{"formula": "TiPtAl", "sg": "P63/mmc", "xc": "GGA-PBEsol", "ΔH_f [eV per atom]": -0.93}
{"formula": "Li2SOH2", "sg": "Pmn21", "xc": "DFT-LDA", "remark": "doubtful: it includes the strain energy of another functional's geometry", "ΔH_f [eV per atom]": -1.32}
{"formula": "cubic W2MoRu", "sg": "#225", "xc": "HSE06 hybrid DFT", "ΔH_f [eV per atom]": 0.19}
{"formula": "tetragonal Ag2La3In", "sg": "#123", "xc": "r2SCAN+rVV10", "ΔH_f [eV per atom]": -0.38}
{"formula": "orthorhombic GaAlP2", "sg": "#25", "xc": "r2SCAN+D3(BJ)-ATM", "ΔH_f [eV per atom]": -0.62}
{"formula": "monoclinic BaSr2NiS4", "sg": "#15", "xc": "HSE06 hybrid DFT", "remark": "not the ground state", "ΔH_f [eV per atom]": -1.82}
{"formula": "monoclinic Zn2GeSiSb2As2", "sg": "#5", "xc": "HSE06 hybrid DFT", "ΔH_f [eV per atom]": -0.13}
{"formula": "monoclinic LiSbS", "sg": "#11", "xc": "r2SCAN meta-GGA", "ΔH_f [eV per atom]": -0.85}
{"formula": "tetragonal Ta3Nb2Ag", "sg": "#123", "xc": "HSE06 hybrid DFT", "ΔH_f [eV per atom]": 0.15}
{"formula": "rhombohedral SrNiBr6", "sg": "#166", "xc": "r2SCAN meta-GGA", "ΔH_f [eV per atom]": -1.16}
{"formula": "LiZrIrSn", "sg": "F-43m", "xc": "GGA-PBEsol", "ΔH_f [eV per atom]": -0.80}
{"formula": "monoclinic NbOBr2I", "sg": "#12", "xc": "GGA-PBEsol", "remark": "doubtful: it includes the strain energy of another functional's geometry", "ΔH_f [eV per atom]": -1.46}
{"formula": "rhombohedral TlS3Cl", "sg": "#160", "xc": "RPA@r2SCAN", "ΔH_f [eV per atom]": -0.16}
{"formula": "CsAgSe", "sg": "P63/mmc", "xc": "GGA-PBEsol", "ΔH_f [eV per atom]": -0.68}
{"formula": "Al2S2Te", "sg": "I41md", "xc": "GGA-PBEsol", "ΔH_f [eV per atom]": -0.86}
{"formula": "Pt2CuZn", "sg": "Cmmm", "xc": "PET-OMat-S (machine-learned potential)", "ΔH_f [eV per atom]": -0.37}
{"formula": "Sc6IrRu3Tl2", "sg": "I4mm", "xc": "GGA-PBEsol", "ΔH_f [eV per atom]": -0.61}
{"formula": "tetragonal Si5CGe4", "sg": "#119", "xc": "r2SCAN meta-GGA", "ΔH_f [eV per atom]": 0.20}
{"formula": "orthorhombic Sc2HfO4", "sg": "#65", "xc": "SevenNet-0 (machine-learned potential)", "ΔH_f [eV per atom]": -3.06}
{"formula": "CrVO4-type indium orthovanadate", "xc": "WC", "remark": "doubtful: it includes the strain energy of another functional's geometry", "ΔH_f [eV per atom]": -2.10}
{"formula": "monoclinic Zn3HgS3Se", "sg": "#6", "xc": "GGA-PBEsol", "ΔH_f [eV per atom]": -0.61}
{"formula": "orthorhombic YRhPtPd", "sg": "#47", "xc": "DFT-LDA", "ΔH_f [eV per atom]": -0.76}
{"formula": "monoclinic discandium trisulfide", "sg": "#15", "measured": "Sc2S3 (Fddd): formation enthalpy -1171.5 kJ/mol, or -2.4284 eV/atom (298 K)", "xc": "PET-OMAD-S (machine-learned potential)", "ΔH_f [eV per atom]": -1.96}
{"formula": "trigonal CaLaAg2As2", "sg": "#164", "xc": "PET-OMat-S (machine-learned potential)", "ΔH_f [eV per atom]": -0.77}
{"formula": "monoclinic InGa2BAs3P", "sg": "#8", "xc": "r2SCAN meta-GGA", "ΔH_f [eV per atom]": -0.20}
{"formula": "orthorhombic In2GaBSb2As2", "sg": "#25", "xc": "HSE06 hybrid DFT", "ΔH_f [eV per atom]": 0.00}
{"formula": "hexagonal LaCuTe", "sg": "#187", "xc": "SG4", "ΔH_f [eV per atom]": -0.84}
{"formula": "orthorhombic K2OsO2Br3Cl", "sg": "#42", "xc": "r2SCAN+D3(BJ)-ATM", "ΔH_f [eV per atom]": -1.41}
{"formula": "rhombohedral Zn3InGaS6", "sg": "#160", "xc": "HSE06 hybrid DFT", "remark": "doubtful: it includes the strain energy of another functional's geometry", "ΔH_f [eV per atom]": -0.79}
{"formula": "monoclinic In2Ge2ScGaS6", "sg": "#5", "xc": "PET-MAD-S 1.6 (machine-learned potential)", "ΔH_f [eV per atom]": -0.73}
{"formula": "tetragonal MgLaRhSi2", "sg": "#119", "xc": "MACE-MPA-0 (machine-learned potential)", "ΔH_f [eV per atom]": -0.75}
{"formula": "rhombohedral CuHfAs2", "sg": "#166", "xc": "BEEF-vdW", "ΔH_f [eV per atom]": -0.23}